Computed values

Calculations on RbSeBr₃ (P2₁/m, #11) with HSE06 hybrid DFT yield a calculated smallest direct band-gap energy Eg,dir of 2.81 eV.

Calculations on CoF4 (I41md) with HSE06 hybrid DFT yield a calculated smallest direct band-gap energy Eg,dir of 3.24 eV and a mass density of 3.99 g/cm³.